Calculated properties

[r2SCAN meta-GGA] WMo3B4 (Amm2): states at Fermi level with spin-orbit coupling = 0.42 per eV per atom
[r2SCAN+rVV10] triclinic C11H11AgN2O3S (P-1): field gradient Vzz (Ag) = -20.3 ×10²¹ V/m², field gradient's asymmetry (Ag) = 0.63, field gradient Vzz (S) = 0.69 ×10²¹ V/m², field gradient's asymmetry (S) = 0.85, quadrupole coupling size (S) = 1.16 MHz, highest NQR line (S) = 0.645 MHz
[r2SCAN meta-GGA] orthorhombic Sr3WN4 (Pmn21): field gradient Vzz (W) = 18.7 ×10²¹ V/m², field gradient's asymmetry (W) = 0.36
[r2SCAN+rVV10] triclinic C12H26N8O10Pt (P-1): hole mass (at 19° from [101]) = 7.4 m_e, hole mass (at 15° from [1−1−1]) = 14 m_e